DFT results

crystal & symmetry & theory & remark & result \\
\hline
Y2H2SOSe2 & Pm & PBEsol & - & average electronic part of the relative permittivity 6.441; directionally averaged long-wavelength refractive index 2.538 \\
La$_{3}$InS$_{6}$ & No. 146 & r2SCAN+D3(BJ) & - & average electronic part of the relative permittivity 6.029; directionally averaged long-wavelength refractive index 2.455; Δn (n$_{e}$ − n$_{o}$) -0.055 \\
spinel cadmium aluminum oxide & - & r2SCAN & - & average electronic part of the relative permittivity 3.441; directionally averaged long-wavelength refractive index 1.855; Δn (n$_{e}$ − n$_{o}$) 0.000 \\
sodium hexachlorozirconate(IV) & No. 87 & r2SCAN & - & average electronic part of the relative permittivity 2.768; directionally averaged long-wavelength refractive index 1.664; Δn (n$_{e}$ − n$_{o}$) 0.018 \\
trigonal Br6 Cs2 Th1 & P$\bar{3}$m1 & PBEsol & - & average electronic part of the relative permittivity 3.341; directionally averaged long-wavelength refractive index 1.828 \\
InGa2P3 & Cmc21 & PBEsol & doubtful & average electronic part of the relative permittivity 10.63; directionally averaged long-wavelength refractive index 3.261 \\
InGa$_{3}$Al$_{2}$P$_{6}$ & No. 156 & PBEsol & doubtful & average electronic part of the relative permittivity 9.831; isotropic average of the lattice thermal conductivity tensor at 300 K 31.28 W/mK; basal-plane (⊥ c) lattice thermal conductivity at T = 300 K 38.13 W/mK; κ$_{ph}$ ∥ c at 300 K 17.59 W/mK; isotopically pure lattice thermal conductivity κ$_{pure}$ at 300 K, averaged over x, y and z 31.88 W/mK; directionally averaged long-wavelength refractive index 3.135 \\
RbLiWO$_{4}$ & No. 82 & AM05 & - & average electronic part of the relative permittivity 2.516; directionally averaged long-wavelength refractive index 1.586; Δn (n$_{e}$ − n$_{o}$) 0.007 \\